Calculated properties

zinc-blende GaP [F-43m], Mg on Ga's site, charge -1, no free-carrier scattering, 1e20 defects/cm³
functional: HSE06 (partly with r2SCAN force constants) + T-matrix and Boltzmann transport
remark: the same calculation in r2SCAN missed its lab check on dopants that give free carriers; the defect's scattering is probably a little low
lattice contribution to the thermal conductivity at 200 K: 89.4 W/mK
lattice contribution to the thermal conductivity at 400 K: 48.9 W/mK
lattice contribution to the thermal conductivity at 600 K: 33.8 W/mK

Si-N bond scission by aqueous H₃PO₄ in Si(NH₂)F₂-N(SiH₃)₂ (a model cluster for Si3N4), explicit solvation by 3 further H2O, 1 mol dm⁻³ etchant, by an associative mechanism
functional: ωB97M-V/SMD//B3LYP-D4
remark: this method missed its lab check
electronic energy of the pre-reaction complex with respect to the separated reactants: -35.0 kJ/mol
electronic energy ΔE of transition state 1 (hydrogen transfer and Si–O bond formation) referenced to the free reactants: -35.5 kJ/mol
E_el(INT1, adduct) − E_el(separated reactants): -47.3 kJ/mol
ΔE(TS2, 2 H transfers) relative to separated reactants: -44.4 kJ/mol
relative electronic energy of the second intermediate (adduct, separated reactants set to zero): -100.7 kJ/mol
E_el(TS3, Si–O forming) − E_el(separated reactants): -84.9 kJ/mol

gas-phase dissociative ionization e⁻ + YEtCl2 → YEtCl⁺ (rearranged) + Cl + 2 e⁻
functional: PBE0-D3(BJ)//ωB97X-D3(BJ)
remark: not checked against measurements
thermodynamic energy threshold E_thr at 0 K: 11.16 eV

Si(100)-(2×1) with one OH and one H on each dimer (OH all on the same side of the row) and adsorbed F₂, coverage 0.85 per nm², reacted: split into 2 × F (on Si), 1 F-F bond opened
functional: rev-vdW-DF2//r2SCAN+rVV10
remark: not checked against measurements
adsorption energy with surface reaction, referenced to the gas-phase molecule (exothermic negative): -7.74 eV

a-In–Ga–Zn–O with cation ratio In:Ga:Zn = 3:1:2, O atom (bonded to 1 In and 2 Ga; 2.74 Å from the defect) at an O vacancy (charge 0; the missing O was bonded to 2 In, 1 Ga and 1 Zn; nearest metals In at 1.5 Å, In at 1.7 Å, Ga at 2.3 Å, Zn at 2.9 Å and Ga at 3.4 Å)
functional: HSE06 on r2SCAN geometries
remark: such values missed their lab check; a learned potential made the glass; includes a lasting rearrangement of the glass
¹⁷O quadrupole coupling constant (C_Q): 5.77 MHz

gaseous ZnCl(NiPr2), name: chloro(diisopropylamido)zinc
functional: B2GP-PLYP-D3(BJ)//ωB97X-D3(BJ)
remark: not checked against measurements
ionization energy without geometry relaxation: 7.79 eV
adiabatic ionization energy (AIE): 7.53 eV
adiabatic electron affinity E_ea: 0.36 eV
negative-ion vertical detachment energy: 1.60 eV

rutile tin(IV) oxide [#136], arsenic at an interstitial site (Asᵢ)
functional: HSE06 + a hydrogenic model with r2SCAN's band mass
remark: a lower state may be missing; the host's gap may be too narrow; this method missed its lab check
transition level ε(2+/+) measured from the VBM: 2.76 eV
transition level ε(2+/+) measured down from the CBM: 0.10 eV
transition level ε(+/0) measured from the VBM: 2.84 eV
transition level ε(+/0) measured down from the CBM: 0.03 eV

m-Hf₀.₅Zr₀.₅O₂ (1̄01) slab in vacuum (P21/c, 8 cation layers), alternating planes of hafnium and zirconium, uptake of 3 NH₃ per 35 Å² cell on each face
functional: r2SCAN+rVV10
remark: not checked against measurements
ECN of cation layer 1 from each surface, averaged over the two sides: 6.2
ECN of cation layer 2 from each surface, averaged over the two sides: 6.8
ECN of cation layer 3 from each surface, averaged over the two sides: 6.7
ECN of cation layer 4 from each surface, averaged over the two sides: 6.7